DFT results

1. ZrNF (R-3m): hybrid DFT (HSE06) calculated E_g^dir 3.19 eV
2. CuCr5S8 (copper chromium sulfide) (#8): DFT (r2SCAN) density ρ 4.06 g cm⁻³, energy above the lowest-energy combination of other phases 21 meV atom⁻¹, cohesive energy 4.16 eV per atom
3. BaMnAs (barium manganese arsenide) (#129): DFT (r2SCAN) magnetic moment 0.0 μ_B/atom
4. CrSBr (Pmmn): DFT (PBE) mean atomic volume 26 Å3/atom
5. NaFePt2O6 (sodium iron platinum oxide) (#11): r2SCAN+U calculated E_g^dir 1.18 eV
6. Mn3IrC (manganese iridium carbide) (#221): DFT (r2SCAN) energy gain of the FM state over the most stable alternative spin configuration -209 meV per magnetic atom
7. CaF2·3H2O (#1): r2SCAN+D3 enthalpy of formation -1.8 eV per atom
8. K3BiF6 (P21/c): r2SCAN+rVV10 enthalpy of formation -2.9 eV per atom
9. Ag2MoCl4 (P4/mcc): r2SCAN+U+rVV10 density ρ 4.45 g cm⁻³, energy above the lowest-energy combination of other phases 176 meV atom⁻¹
10. B1 Be2 Cl2 Li1 O3 (#5): r2SCAN+rVV10 mean atomic volume 14 Å3/atom
11. F6 K1 Li1 Si1 (#186): DFT (r2SCAN) r2SCAN electronic dielectric constant 1.85
12. BiGaO3 (Pcca): r2SCAN+rVV10 mean atomic volume 14 Å3/atom
13. MnCuZn intermetallic (#107): DFT (r2SCAN) enthalpy of formation -0.1 eV per atom
14. F1 Lu1 O1 (#129): r2SCAN+rVV10 magnetic moment 0.0 μ_B/atom
15. NaEuHf2O6 (sodium europium hafnium oxide) (#65): the free ion's multiplets 300 K effective moment of the f-block ion in the free-ion limit 3.1 μ_B
16. Co1 H1 O2 (#160): DFT (PBEsol) enthalpy of formation -1.1 eV per atom
17. Ce2Sn5Bi (I4/mmm): DFT (PBEsol) log10(T_K in K) 2.5, fraction of time with no 4f electrons on Ce within the Kondo model 5 %, average 4f hybridisation strength Δ in the 3 eV window just below E_F 98 meV
18. RbAgF3 (rubidium silver fluoride) (#140): DFT (r2SCAN) density ρ 5.03 g cm⁻³, cohesive energy 3.32 eV per atom, DOS(E_F) 0.223 per eV per atom
19. TbPtBi (P63mc): DFT (r2SCAN) bulk modulus K 85 GPa
20. CsLiNb2O6 (cesium lithium niobium oxide) (#147): a learned potential, which relaxed it where DFT didn't volume after relaxation with a machine-learning potential only 16.54 Å3/atom, MLIP formation energy of the MLIP-relaxed structure -2.721 eV per atom, MLIP E_hull (MLIP-relaxed structure) 43 meV atom⁻¹
21. Bi1 Cu1 Fe2 Pb1 S6 (#8): DFT (r2SCAN) enthalpy of formation -0.5 eV per atom
22. LiFe3O4 (lithium iron oxide) (#1): r2SCAN+U density ρ 5.13 g cm⁻³, energy above the lowest-energy combination of other phases 22 meV atom⁻¹
23. Al3 Li1 P2 S2 (#26): DFT (r2SCAN) density ρ 2.19 g cm⁻³, energy above the lowest-energy combination of other phases 13 meV atom⁻¹, cohesive energy 4.23 eV per atom
24. CaMnCo4 intermetallic (#65): DFT (r2SCAN) highest magnetic moment on any atom 3.72 μ_B, saturation magnetic polarisation J_s 1.40 T, magnitude of the spin polarization at the Fermi level 45 %, energy gain of the FM state over the most stable alternative spin configuration 108 meV per magnetic atom